Si substituting for Ru at the coincidence interface of RuAl(110) with Ta-terminated WC-type TaN(0001) (areal solute density 1/1.51 nm⁻², commensurate 6:10 surface cells, θ = 24.7°, ε(TaN) = 1.6%, -0.5%) was studied in r2SCAN (remark: not checked against measurements; an idealized interface, with no sites tried inside the TaN; a lower, rearranged form isn't counted), where its min E_seg vs. substitutional solute in bulk RuAl (E_seg < 0: segregation favored) equals -0.05 eV.
Within r2SCAN with half a core hole, an O atom (neighbours Ga at 1.87 Å (which has 4 O), Ga at 1.89 Å (4 O), Ga at 1.93 Å (4 O); 1.67 Å from the defect) at an O vacancy (charge +2; the missing O was bonded to 1 In and 2 Ga; nearest metals Ga at 2.0 Å, Ga at 2.1 Å, In at 2.2 Å, Ga at 3.3 Å and Ga at 3.5 Å) in amorphous In-Ga-O with In:Ga = 1:2 (remark: such values missed their lab check; a learned potential made the glass) is found to have a chemical shift of the O K absorption edge onset vs. the same atom with the defect absent of 0.30 eV and an E_centroid(with defect) − E_centroid(without defect) for the same atom's O K-edge absorption of -0.33 eV.
Within r2SCAN+rVV10, the reaction Si-O + NH3 → Si-NH2 + H-O of one molecule with one Si-O bond in amorphous-phase La₂Si₂O₇ (local environment of one typical 1.71 Å bond: 4 O around the attacked Si, 2 Si and 1 La around the leaving O, whose remaining bonds make 88° and 127° with that bond) (remark: not checked against measurements; a learned potential made the glass; other bonds change too; the search is unsure in glasses with a metal; includes a lasting rearrangement of the glass) is found to have an energy of the pre-reaction complex relative to the gas-phase molecule and the bare glass of 0.46 eV.
Within ωB97M-V/SMD//B3LYP-D4, H₃PO₄-mediated Ga–As bond scission in the GaAs model cluster Ga(OH)₂(H₂O)-AsH₂ in water (explicit solvation by 4 further H2O, 1 mol dm⁻³ etchant, mechanism in which the metal first coordinates the new ligand) (remark: this method missed its lab check; includes the metal's uptake of water; the metal may hold too few waters) is found to have an electronic energy ΔE of the third TS (rupture of the Ga–As bond) measured from the isolated reactants of -73.9 kJ mol⁻¹.
Within HISS, the O interstitial near the amorphous HfO₂/monolayer MoS₂ interface (0.4 Å into the monolayer MoS2 from interface 1, bonded to 3 Hf at charge +1, bonded to 3 Hf at charge -2) (remark: one site in one model; includes a wider rearrangement of the stack; the defect moves or rebonds away from this site; not converged with the cell's size; its depth differs with its charge; the same calculation in HSE06 missed its lab check) is found to have a CTL (0/-2) referenced to the VBM of single-layer MoS₂ of 1.95 eV.
planar-constrained hexagonal h-ZnS with 16.7% of the cations replaced by Cd (cell and ions relaxed to zero stress, single Zn₄₀Cd₈S₄₈ SQS cell) was studied in r2SCAN+rVV10, where its ECN of Zn equals 3.3, its mean bond length around Zn equals 2.309 angstrom, its ECN of Cd equals 4.2, its mean bond length around Cd equals 2.550 angstrom, its ECN of S equals 3.4 and its mean bond length around S equals 2.338 angstrom.
A surface Al atom (bonded to F and 4 O, and to As of the adsorbate; 1.8 Å below the adsorbate-free surface's top heavy atom) beside intact adsorbed AsH3 on amorphous Al2O3 with 7.2 F per nm² (coverage 0.90 per nm²) was studied in r2SCAN ΔSCF on r2SCAN+rVV10 geometries (remark: its lab check passed, but had no case like this; one small patch, and a learned potential made the glass; the surface is metastable, as it has a lower form), where its XPS chemical shift of Al 2p3/2 from the substrate component equals 0.55 eV, its Al 2p3/2 initial-state shift vs. the substrate line equals 0.61 eV and its final-state term of ΔEB(Al 2p3/2) relative to the substrate peak equals -0.06 eV.
An O atom (bonded to 3 In and 1 Zn; 3.20 Å from the defect) at interstitial H (charge +1; as a hydroxyl; nearest metals Zn at 2.5 Å, Zn at 2.6 Å, In at 2.8 Å, In at 2.8 Å and In at 3.2 Å) in amorphous In-Ga-Zn oxide (In:Ga:Zn = 2:1:2) was studied in HSE06 on r2SCAN geometries (remark: such values missed their lab check; a learned potential made the glass; includes a lasting rearrangement of the glass), where its C_Q(¹⁷O) equals -2.90 MHz.